First-principles data

When monoclinic ScAuZn11 (space group #12) is calculated with r2SCAN, the elastic constant (C11) is 153 GPa, the elastic constant (C12) is 71.9 GPa, the elastic constant (C13) is 73.2 GPa, the elastic constant (C22) is 160 GPa, the elastic constant (C23) is 78.0 GPa and the elastic constant (C33) is 163 GPa.

When Mg18Al11 (space group Cm) is calculated with r2SCAN, the resistivity times mean free path along worst axis is 19.6 ×10⁻¹⁶ Ω m².

We ran r2SCAN on MgNbRuIr (space group F-43m) and found that its wavelength (dip in reflectance) is 540 nm and its reflectance (dip in reflectance) is 51 %.

When Gd3O4Br (space group Cmcm) is calculated with r2SCAN, the electron density of states mass is 0.71 m_e, the effective density of conduction states at 300 K is 1.5e+19 per cm³, the distance to the next conduction band of its spin is 0.20 eV, the hole mass is 3.5 m_e, the hole density of states mass is 3.5 m_e and the effective density of valence states at 300 K is 1.6e+20 per cm³.

When orthorhombic La2GaSbO7 (space group #74) is calculated with r2SCAN, the gap slope with pressure is 47.7 meV/GPa, the calculated gap slope with log volume is -8.21 eV, the calculated least direct gap slope with log volume is -7.92 eV and the hydrostatic bulk modulus is 172 GPa.

When Rh2FeSi (space group I4/mmm) is calculated with r2SCAN, the mean Bader charge (Rh) is -0.65 e, the mean Bader charge (Fe) is 0.77 e and the mean Bader charge (Si) is 0.53 e.

We ran r²SCAN+U on monoclinic Y2NiPtO6 (space group #14) and found that its Curie temperature is 9.9 K, its mean field temperature is 13 K, its Curie Weiss temperature is 13 K, its magnon bandwidth is 4.7 meV, its spin wave stiffness is 15 meV Å² and its exchange stiffness is 0.11 pJ/m.

When orthorhombic Mn3Rh4Al (space group #47) is calculated with r2SCAN, the mean Bader basin volume (Mn) is 10.3 Å³, the mean Bader basin volume (Rh) is 18.4 Å³ and the mean Bader basin volume (Al) is 5.5 Å³.